monoclinic Ca8 Ga1 Zn2 (Cm); r2SCAN; absolute value of the nuclear quadrupole coupling constant of gallium: 28.7 MHz; highest Ga NQR frequency: 14.4 MHz
monoclinic Hg2 Pb1 Se4 Tl2 (C2/m); r2SCAN+rVV10; absolute value of the nuclear quadrupole coupling constant of mercury: 205 MHz; highest Hg NQR frequency: 107 MHz
MgAu2Zn2 (I4/mmm); r2SCAN; absolute value of the nuclear quadrupole coupling constant of gold: 461 MHz; highest Au NQR frequency: 230 MHz
La8NiAu2 (C2/m); r2SCAN; absolute value of the nuclear quadrupole coupling constant of gold: 268 MHz; highest Au NQR frequency: 137 MHz
hexagonal Au1 La1 Pb1 (P6_3/mmc); r2SCAN; absolute value of the nuclear quadrupole coupling constant of gold: 346 MHz; highest Au NQR frequency: 173 MHz
orthorhombic Al1 La3 O1 (Cmcm); r2SCAN+rVV10; absolute value of the nuclear quadrupole coupling constant of oxygen: 0.279 MHz; highest O NQR frequency: 0.082 MHz
trigonal Hg1 O2 Rb6 (P-31m); r2SCAN+rVV10; absolute value of the nuclear quadrupole coupling constant of mercury: 84.7 MHz; highest Hg NQR frequency: 42.4 MHz
tetragonal Ge4 Pt3 Ru1 Sr2 (P-4m2); r2SCAN; absolute value of the nuclear quadrupole coupling constant of ruthenium: 16.3 MHz; highest Ru NQR frequency: 4.89 MHz